Calculated properties

We ran MS-PBEl on SnSb3 (Pmm2, no. 25) (remark: doubtful: it relaxed to a cell whose proportions differ from the given one's by over 8%) and found that its density of states within about 0.2 eV of the Fermi energy is 0.496 states/eV per atom, its average Fermi velocity is 7.212 10⁵ m/s and its energy difference ΔE with respect to the R-3m phase is 8.54 meV/atom.